First-principles data

At the HSE level, the Au_{Si}–Ge_{Si} pair in elemental silicon-I (total magnetic moment 3 μB for q = 0 and 2 μB for q = -1, metastable configuration at q = -1) (remark: the spin is unsure; the pair isn't bound at some charges; such values missed their lab check) shows a Franck–Condon shift d_FC in charge state 0, from the geometry of charge state -1 of 0.16 eV, a S_HR in charge state 0, from the geometry of charge state -1 of 11, an effective mode energy in charge state 0, one-dimensional 0/-1 configuration coordinate of 15 meV, a Franck–Condon shift d_FC in charge state -1, from the geometry of charge state 0 of 0.15 eV, a S_HR in charge state -1, from the geometry of charge state 0 of 10 and an effective mode energy in charge state -1, one-dimensional 0/-1 configuration coordinate of 14 meV.
At the r²SCAN level, an In_{Si} center in 4H-carborundum (P6_3mc) (Si(h) site, total magnetization 1 μ_B (q = 0) and 0 μ_B (q = -1)) (remark: from an extrapolated curve; such values missed their lab check) shows a Franck–Condon shift d_FC in charge state 0, from the geometry of charge state -1 of 0.13 eV and a S_HR in charge state 0, from the geometry of charge state -1 of 1.5.
According to HISS, Re on Ga's site in beta-Ga2O3 (C2/m) (on the Ga site with 6 O neighbours at a mean 2.00 Å, net spin 0 μB at charge +4 and 1 μB at charge +3, in a metastable form at charge +4) (remark: such values missed their lab check) has a Franck–Condon shift d_FC in charge state +4, from the geometry of charge state +3 of 1.18 eV, a S_HR in charge state +4, from the geometry of charge state +3 of 36, an effective mode energy in charge state +4, one-dimensional +4/+3 configuration coordinate of 28 meV, a Franck–Condon shift d_FC in charge state +3, from the geometry of charge state +4 of 1.31 eV, a S_HR in charge state +3, from the geometry of charge state +4 of 37 and an effective mode energy in charge state +3, one-dimensional +4/+3 configuration coordinate of 31 meV.
According to HSE, the Sc_{Hf}–Cu_{i} pair in baddeleyite-type hafnium(IV) oxide (total magnetic moment 0 μB for q = +2 and 1 μB for q = +1) (remark: such values missed their lab check) has a Franck–Condon shift d_FC in charge state +2, from the geometry of charge state +1 of 1.02 eV, a S_HR in charge state +2, from the geometry of charge state +1 of 21, an effective mode energy in charge state +2, one-dimensional +2/+1 configuration coordinate of 43 meV, a Franck–Condon shift d_FC in charge state +1, from the geometry of charge state +2 of 1.13 eV, a S_HR in charge state +1, from the geometry of charge state +2 of 24 and an effective mode energy in charge state +1, one-dimensional +2/+1 configuration coordinate of 42 meV.
According to r²SCAN, interstitial Ta in α-Al2O3 (R-3c) (net spin 1 μB at charge +2 and 2 μB at charge +1) (remark: one charge is never the lowest (negative U); such values missed their lab check) has a Franck–Condon shift d_FC in charge state +2, from the geometry of charge state +1 of 1.09 eV, a S_HR in charge state +2, from the geometry of charge state +1 of 12, an effective mode energy in charge state +2, one-dimensional +2/+1 configuration coordinate of 82 meV, a Franck–Condon shift d_FC in charge state +1, from the geometry of charge state +2 of 1.09 eV, a S_HR in charge state +1, from the geometry of charge state +2 of 12 and an effective mode energy in charge state +1, one-dimensional +2/+1 configuration coordinate of 81 meV.